LuF₃ (#167), compare: structure / BEEF-vdW against the same structure / BEEF-vdW energy relative to the lower-energy structure reported in its trial -20 meV atom⁻¹
Zr2Ir (I4/mcm), compare: structure / BEEF-vdW against the same structure / BEEF-vdW energy relative to the lower-energy structure reported in its trial 10 meV atom⁻¹